Computed values

Q: What does vdW-DF2 give for the (001) surface of TiTa5W6 (space group Immm) (20.3 Å film) (remark: doubtful: it includes the strain energy of another functional's geometry)?
A: The surface energy is 2.4 J/m2.

Task: estimate the MS-PBEl result for the (10-10) surface of Pb5CdS6 (space group P-3m1) (3.6 Å film) (remark: doubtful: it includes the strain energy of another functional's geometry).
Answer: surface energy 0.3 J/m2

Q: What does hybrid DFT (HSE06) give for PtB(11-20) (space group P-3m1, no. 164) (4.6 Å film) (remark: doubtful: it includes the strain energy of another functional's geometry)?
A: The surface energy is 2.0 J/m2.

Q: What does DFT (r2SCAN) give for Al8Ir2Ge(0 1 0) (space group C2/m, no. 12) (14.2 Å film)?
A: The surface energy is 1.3 J/m2.

Q: What does DFT-LDA give for LaO2(0 1 0) (space group C2/m, no. 12) (10.2 Å film) (remark: doubtful: it includes the strain energy of another functional's geometry)?
A: The surface energy is 1.2 J/m2.

Task: estimate the DFT (r2SCAN) result for the (001) surface of SrIrO4 (space group C2/c) (7.6 Å film).
Answer: surface energy 0.6 J/m2

Q: What does PET-OMat-S (machine-learned potential) give for SnZnBa2(0 1 0) (space group P2_1/m, no. 11) (14.4 Å film)?
A: The surface energy is 0.4 J/m2.

Q: What does MS-B86bl give for Sn2InSe4(1 1 0) (space group I-42d, no. 122) (3.5 Å film) (remark: doubtful: it includes the strain energy of another functional's geometry)?
A: The surface energy is 0.3 J/m2.

Q: What does DFT-LDA give for Cu2CoRu(1 1 0) (space group P4/mmm, no. 123) (8.8 Å film) (remark: doubtful: it includes the strain energy of another functional's geometry)?
A: The surface energy is 2.5 J/m2.

Task: estimate the r2SCAN+rVV10 result for the (110) surface of Mg2Cr2O7 (space group C2/m) (4.9 Å film).
Answer: surface energy 0.9 J/m2

Task: estimate the DFT (PBEsol) result for Ni2LaGeN(1 0 0) (space group Cmcm, no. 63) (5.5 Å film).
Answer: surface energy 1.8 J/m2

Task: estimate the r2SCAN+D3(BJ) result for ordered Cd0.8Zn0.2S0.8Se0.2(0 1 0) (space group Imm2, no. 44) (8.1 Å film).
Answer: surface energy 0.6 J/m2

Task: estimate the DFT (PBEsol) result for the (100) surface of SrAuP (space group I41md) (6.4 Å film).
Answer: surface energy 1.0 J/m2

Q: What does MACE-MPA-0 (machine-learned potential) give for the (010) surface of EuCl2 (space group Pnma) (4.4 Å film)?
A: The surface energy is 0.0 J/m2.

Task: estimate the DFT (PBEsol) result for Pt4Sc5Mg(1 0 1) (space group P4/mmm, no. 123) (9.8 Å film).
Answer: surface energy 1.7 J/m2

Task: estimate the hybrid DFT (HSE06) result for the (100) surface of Rb2MgClBr3 (space group Immm) (12.5 Å film).
Answer: surface energy 0.2 J/m2

Q: What does DFT (r2SCAN) give for Co2CaAs2(1 0 0) (space group P4/nmm, no. 129) (4.0 Å film) (remark: doubtful: it includes the strain energy of another functional's geometry)?
A: The surface energy is 0.8 J/m2.

Task: estimate the HSE12 result for the (110) surface of BaPdP (space group I41md) (12.4 Å film) (remark: doubtful: it includes the strain energy of another functional's geometry).
Answer: surface energy 0.6 J/m2

Q: What does DFT (r2SCAN) give for Al6Cu3Ir(11-20) (space group P3m1, no. 156) (6.2 Å film)?
A: The surface energy is 1.5 J/m2.

Task: estimate the TM result for Pt2YMg4(0 0 1) (space group P4_2/mnm, no. 136) (11.1 Å film) (remark: doubtful: it includes the strain energy of another functional's geometry).
Answer: surface energy 1.3 J/m2

Q: What does PET-MAD-S 1.6 (machine-learned potential) give for AlNaSe2(0 0 1) (space group C2/m, no. 12) (11.3 Å film)?
A: The surface energy is 0.5 J/m2.

Task: estimate the HSE12s result for the (100) surface of Pt2PdB (space group Cmcm) (8.4 Å film) (remark: doubtful: it includes the strain energy of another functional's geometry).
Answer: surface energy 1.6 J/m2

Q: What does DFT (r2SCAN) give for Ga5N2P2Sb(11-20) (space group R3m, no. 160) (7.3 Å film)?
A: The surface energy is 0.3 J/m2.

Q: What does r2SCAN+D3(BJ) give for the (11-20) surface of SrBeAsH (space group P3m1) (5.9 Å film)?
A: The surface energy is 1.0 J/m2.